DFT results

Crystal	System	Functional	Remark	Result
gas-phase reaction Al(iPr-amd)(C2H5)2 → Al(iPr-amd) + CH3CH2CH2CH3	iPr-amd: N,N'-diisopropylacetamidinate	CCSD(T)//PBE0-D3(BJ)	not checked against measurements	ΔH_rxn at 298 K 152.9 kJ mol⁻¹
the gas-phase reaction ZrBr3 → ZrBr2 + Br	-	ωB97M-V//PBE0-D3(BJ)	not checked against measurements; a ground state's spin is unsure	ΔH_rxn at 298 K 433.0 kJ mol⁻¹
the gas-phase protolysis Ga(C2H5)3 + N2H4 → Ga(NH2NH)(C2H5)2 + C2H6	-	CCSD(T)//ωB97X-D3(BJ)	-	heat of reaction ΔH at 298 K -71.1 kJ mol⁻¹
the gas-phase reaction MoOBr4 + H2 → Mo(O)HBr3 + HBr	-	PBE0-D3(BJ)	not checked against measurements	heat of reaction at 298 K (ΔH, negative if exothermic) 39.9 kJ mol⁻¹; reaction entropy at 298 K and 1 bar 41 J/(mol K)
gas-phase reaction cyclo[C(O)CH2CHCHCHCHCHCH] → cyclo[C(O)CHCHCHCHCHCHCH] + H	-	optB88-vdW//PBE0-D3(BJ)	a species has a lower, rearranged form	ΔH_rxn at 298 K 346.1 kJ mol⁻¹
silylation channel of the gas-phase TiCl4 + SiH4 reaction leading to Ti(SiH3)Cl3 + HCl	-	ωB97M-V//ωB97X-D3(BJ)	not checked against measurements	heat of reaction ΔH at 298 K 146.4 kJ mol⁻¹; Δ_rG(100 °C, 1 bar) 138.2 kJ mol⁻¹; Δ_rG(200 °C, 1 bar) 136.3 kJ mol⁻¹; Δ_rG(300 °C, 1 bar) 134.4 kJ mol⁻¹; Δ_rG(400 °C, 1 bar) 132.4 kJ mol⁻¹
the gas-phase reaction CH3CH2OH + cyclo[CH2SiH2CH2SiH2] → CH3CH2OSiH2CH2SiH2CH3	second reactant: a molecular model of a carbosilane ring of two Si; surface modeled: a low-k organosilicate	CCSD(T)//ωB97X-D3(BJ)	not checked against measurements	heat of reaction ΔH at 298 K -181.7 kJ mol⁻¹
the gas-phase reaction ZrCl3(NHEt) → ZrHCl3 + HN=CHMe	-	ωB97M(2)//PBE0-D3(BJ)	not checked against measurements	heat of reaction at 298 K (ΔH, negative if exothermic) 225.4 kJ mol⁻¹
vapor-phase conversion of PtF6 and AlH3 into PtHF5 and AlH2F by exchange of ligands	-	ωB97M-V//ωB97X-D3(BJ)	not checked against measurements; a species has a lower, rearranged form; strong spin-orbit coupling is left out	heat of reaction ΔH at 298 K -298.1 kJ mol⁻¹; Δ_rG(100 °C, 1 bar) -318.1 kJ mol⁻¹; Δ_rG(200 °C, 1 bar) -323.3 kJ mol⁻¹; Δ_rG(300 °C, 1 bar) -328.4 kJ mol⁻¹; Δ_rG(400 °C, 1 bar) -333.5 kJ mol⁻¹
gas-phase reaction GeEt4 + HF → GeEt3F + C2H6	-	ωB97M-V//PBE0-D3(BJ)	-	heat of reaction at 298 K (ΔH, negative if exothermic) -96.7 kJ mol⁻¹; Gibbs free energy of reaction at 298 K and 1 bar -104 kJ mol⁻¹; Gibbs free energy of reaction at 500 K and 1 bar -109 kJ mol⁻¹; Gibbs free energy of reaction at 700 K and 1 bar -114 kJ mol⁻¹
gas-phase reaction SnH3(OtBu) → SnH3(OH) + Me2C=CH2	-	r2SCAN-D4//PBE0-D3(BJ)	not checked against measurements	heat of reaction at 298 K (ΔH, negative if exothermic) 60.8 kJ mol⁻¹
gas-phase reaction CH3CH(CH3)NCH2 → CH3CHNCH2 + CH3	-	rev-vdW-DF2//PBE0-D3(BJ)	not checked against measurements	ΔH_rxn at 298 K 298.5 kJ mol⁻¹
gas-phase reaction SiF3(OMe) → SiHF3 + HCHO	-	ωB97M-V//PBE0-D3(BJ)	not checked against measurements	heat of reaction at 298 K (ΔH, negative if exothermic) 199.4 kJ mol⁻¹; Gibbs free energy of reaction at 298 K and 1 bar 156 kJ mol⁻¹; Gibbs free energy of reaction at 500 K and 1 bar 125 kJ mol⁻¹; Gibbs free energy of reaction at 700 K and 1 bar 94 kJ mol⁻¹
the gas-phase abstraction WF6 + SiH3 → WF5 + SiH3F	-	ωB97M-V//ωB97X-D3(BJ)	this method missed its lab check on transition metals' reaction enthalpies; strong spin-orbit coupling is left out	heat of reaction ΔH at 298 K -141.2 kJ mol⁻¹; Δ_rG(100 °C, 1 bar) -157.1 kJ mol⁻¹; Δ_rG(200 °C, 1 bar) -160.7 kJ mol⁻¹; Δ_rG(300 °C, 1 bar) -164.1 kJ mol⁻¹; Δ_rG(400 °C, 1 bar) -167.4 kJ mol⁻¹
gas-phase reaction Sc(N(CH3)2)3 → Sc(N(CH3)2)2 + N(CH3)2	-	r2SCAN-D4//PBE0-D3(BJ)	not checked against measurements	ΔH_rxn at 298 K 339.1 kJ mol⁻¹
abstraction reaction MoO2F2 + H → MoO2F + HF in the gas phase	-	ωB97M-V//ωB97X-D3(BJ)	this method missed its lab check on transition metals' reaction enthalpies	heat of reaction ΔH at 298 K -22.5 kJ mol⁻¹; Δ_rG(100 °C, 1 bar) -42.3 kJ mol⁻¹; Δ_rG(200 °C, 1 bar) -47.2 kJ mol⁻¹; Δ_rG(300 °C, 1 bar) -51.9 kJ mol⁻¹; Δ_rG(400 °C, 1 bar) -56.3 kJ mol⁻¹
vapor-phase conversion of BBr3 and AlH(CH3)2 into BHBr2 and Al(CH3)2Br by exchange of ligands	-	r2SCAN-D4//ωB97X-D3(BJ)	not checked against measurements	heat of reaction ΔH at 298 K -109.2 kJ mol⁻¹
vapor-phase oxidative addition (OA) step RhCl(PF3)2 + N2H4 → Rh(NH2)2Cl(PF3)2	-	r2SCAN-D4//ωB97X-D3(BJ)	the same calculation in ωB97M-V missed its lab check on transition metals' reaction enthalpies; a species has a lower, rearranged form; the path may end in a higher isomer of the product; a species is a high-lying triplet, not what would really form	heat of reaction ΔH at 298 K -42.9 kJ mol⁻¹
the gas-phase reaction Sc(NEtMe)3 → Sc(NHMe)(NEtMe)2 + C2H4	-	r2SCAN-D4//PBE0-D3(BJ)	not checked against measurements	heat of reaction at 298 K (ΔH, negative if exothermic) 85.6 kJ mol⁻¹
insertion ScBr3(g) + SiCl2(g) → Sc(SiBrCl2)Br2(g)	-	PBE0-D3(BJ)//ωB97X-D3(BJ)	the same calculation in ωB97M-V missed its lab check on transition metals' reaction enthalpies; the bond is only partly broken in the product	heat of reaction ΔH at 298 K -104.7 kJ mol⁻¹
vapor-phase conversion of AlCl3 and BH3 into AlHCl2 and BH2Cl by exchange of ligands	-	r2SCAN-D4//ωB97X-D3(BJ)	not checked against measurements	heat of reaction ΔH at 298 K 46.1 kJ mol⁻¹
gas-phase oxidative addition IrCp + Si2H6 → Ir(SiH3)2Cp	-	r2SCAN-D4//ωB97X-D3(BJ)	the same calculation in ωB97M-V missed its lab check on transition metals' reaction enthalpies; strong spin-orbit coupling is left out	heat of reaction ΔH at 298 K -350.9 kJ mol⁻¹
vapor-phase conversion of TiBr4 and Si2H6 into TiHBr3 and SiH3SiH2Br by exchange of ligands	-	r2SCAN-D4//ωB97X-D3(BJ)	not checked against measurements	heat of reaction ΔH at 298 K 103.9 kJ mol⁻¹
gas-phase reaction RuH2(PF3)4 → RuH(PF3)4 + H	-	r2SCAN-D4//PBE0-D3(BJ)	not checked against measurements	ΔH_rxn at 298 K 307.7 kJ mol⁻¹
the gas-phase reaction Si(NHiPr)(NMe2)3 → SiH(NMe2)3 + HN=CMe2	-	ωB97M(2)//PBE0-D3(BJ)	not checked against measurements	heat of reaction at 298 K (ΔH, negative if exothermic) 149.7 kJ mol⁻¹
gas-phase reaction Mo(PhEt)2 → Mo(cyclo[C(CH2)CHCHCHCHCH])(PhEt) + CH3	PhEt: ethylbenzene	rev-vdW-DF2//PBE0-D3(BJ)	not checked against measurements	ΔH_rxn at 298 K 305.6 kJ mol⁻¹
gas-phase reaction Co(acac)2 → Co(acac)(CH3) + CH3C(O)CHCO	acac: acetylacetonate	r2SCAN+rVV10//PBE0-D3(BJ)	not checked against measurements	ΔH_rxn at 298 K 305.2 kJ mol⁻¹
vapor-phase conversion of HfCl4 and AlH3 into HfHCl3 and AlH2Cl by exchange of ligands	-	PBE0-D3(BJ)//ωB97X-D3(BJ)	not checked against measurements	heat of reaction ΔH at 298 K 36.5 kJ mol⁻¹
gas-phase abstraction Rh(MeCp)(chd) + H → Rh(cyclo[C(CH2)CHCHCHCH])(chd) + H2	chd: 1,3-cyclohexadiene	ωB97M-V//ωB97X-D3(BJ)	this method missed its lab check on transition metals' reaction enthalpies	heat of reaction ΔH at 298 K -47.1 kJ mol⁻¹; Δ_rG(100 °C, 1 bar) -54.0 kJ mol⁻¹; Δ_rG(200 °C, 1 bar) -56.0 kJ mol⁻¹; Δ_rG(300 °C, 1 bar) -58.2 kJ mol⁻¹; Δ_rG(400 °C, 1 bar) -60.5 kJ mol⁻¹
the gas-phase reaction cyclo[C(CH2CH3)CH2CH2CHCHCH] → cyclo[C(CHCH3)CH2CHCHCHCH] + H2	-	r2SCAN+rVV10//PBE0-D3(BJ)	not checked against measurements	ΔH_rxn at 298 K 99.0 kJ mol⁻¹
gas-phase reaction CH3F → CHF + H2	-	RPBE//PBE0-D3(BJ)	not checked against measurements	ΔH_rxn at 298 K 367.3 kJ mol⁻¹
gas-phase reaction Sn(hmds)2 + NH3 → Sn(NH2)(hmds) + SiMe3(NHSiMe3)	hmds: bis(trimethylsilyl)amido	PBE0-D3(BJ)	not checked against measurements	heat of reaction at 298 K (ΔH, negative if exothermic) 5.7 kJ mol⁻¹; reaction entropy at 298 K and 1 bar 84 J/(mol K)